Compound & System & Method & Remark & Apparent activation energy relative to the separated reactants [eV] & Activation barrier relative to the adsorbed state [eV] & Final-state energy with products adsorbed, relative to reactants at infinite separation [eV] & ΔE, separated reactants → separated products [eV] \\
\hline
non-crystalline SiO$_2$ with 4.1 surface OH groups per square nanometer & reaction O-H* + AlMe2(OiPr) → O-AlMe2* + iPrOH (AlMe2(OiPr) = isopropoxodimethylaluminium) at a full inhibitor layer of (dimethylamino)trimethylsilane (bound by SiMe3(NMe2) + H* → SiC3H9* + C2H7N; 2.8 per nm²), cell footprint 1.45 nm² & rev-vdW-DF2//r²SCAN+rVV10 & not checked against measurements; one patch of a glass that a learned potential made; the slab has a lower form & 0.31 & 0.83 & -0.31 & -0.19 \\
amorphous Si$_3$N$_4$ film surface with NH$_2$ and NH site densities of 4.3 and 4.3 nm⁻², respectively & reaction [C2H3O2]* + HfI4 → I* + [C2H3O2]HfI3 at a full inhibitor layer of acetic acid (bound by AcOH + NH2* → C2H3O2* + NH3; 4.3 per nm²), cell footprint 1.16 nm² & optB88-vdW//r²SCAN+rVV10 & not checked against measurements; its edge-sharing tetrahedra may be unusually reactive; one patch of a glass that a learned potential made; the slab has a lower form & 1.34 & 2.67 & 0.15 & 0.39 \\